DFT results

Formula, Symmetry, Method, Intensity reflection coefficient at 450 nm [%], Intensity reflection coefficient at 550 nm [%], Intensity reflection coefficient at 633 nm [%], Intensity reflection coefficient at 650 nm [%]
monoclinic Sb2Se, "C2/m, no. 12", r²SCAN+rVV10, 76, 71, 69, 68
Cu4GaTe5, R3m, r²SCAN+rVV10, 19, 15, 23, 26
cubic Ti4Mn3LaO12, "Im-3, no. 204", r²SCAN+U, 17, 19, 18, 18
trigonal Zn2Cu2MgSr, "P-3m1, no. 164", r²SCAN, 53, 70, 79, 79
hexagonal CuYSi, "P-6m2, no. 187", r²SCAN, 20, 52, 66, 67
trigonal Ga2Au2CaBa, "P-3m1, no. 164", r²SCAN, 62, 67, 57, 57
tetragonal Al3Fe4, "I4/mmm, no. 139", r²SCAN, 54, 50, 57, 60
tetragonal AgPt3Sr2Si4, "P-4m2, no. 115", r²SCAN, 46, 59, 64, 64
SrMg6Au4, P-6m2, r²SCAN, 71, 74, 74, 75
A15 AuTa3, -, r²SCAN, 58, 63, 61, 61
tetragonal Pd2Sc2Ca, "P4/mbm, no. 127", r²SCAN, 39, 45, 53, 55
Y4Cu3Zn, Pmmm, r²SCAN, 37, 40, 44, 46
orthorhombic Ag4Ca3Si4, "Immm, no. 71", r²SCAN, 38, 41, 44, 45
Ca3AgZn, P21/m, r²SCAN, 66, 75, 75, 76
Ag6ZnIn2, P42/mnm, r²SCAN, 67, 74, 80, 81
Ta2NbFe3, P4/mmm, r²SCAN, 54, 53, 54, 54
trigonal Cu3Ir2Sc4, "P-3m1, no. 164", r²SCAN, 43, 49, 56, 56
orthorhombic Al6ZnNi5, "Cmmm, no. 65", r²SCAN, 55, 53, 47, 46
Mg4CuGa5, I4, r²SCAN, 71, 67, 67, 67
Ca3Rh4Ge4, I-43m, r²SCAN, 46, 42, 43, 43
tetragonal ZrScGe, "I4/mmm, no. 139", r²SCAN, 48, 51, 49, 49
Ti8ON3, C2/m, r²SCAN, 46, 50, 51, 50
orthorhombic RuZr2Y, "Immm, no. 71", r²SCAN, 53, 54, 55, 55
tetragonal Mn2La2BaO7, "I4/mmm, no. 139", r²SCAN+U, 9, 9, 15, 16
orthorhombic Zn5MgBa6, "Cmmm, no. 65", r²SCAN, 62, 60, 50, 49
cubic CuLa, "Pm-3m, no. 221", r²SCAN, 51, 49, 51, 52
tetragonal ZnSrGe3, "I4mm, no. 107", r²SCAN, 56, 53, 52, 53
cubic BiAg4Sr, "F-43m, no. 216", r²SCAN, 53, 59, 61, 61
TaWNi6, Pmm2, r²SCAN, 59, 59, 59, 59
SrTaO3, P4/mbm, r²SCAN, 5, 18, 80, 84
orthorhombic Cu5Pd6Mg, "Cmmm, no. 65", r²SCAN, 56, 61, 63, 64
GeTaSe4, C2/m, r²SCAN+rVV10, 34, 36, 39, 39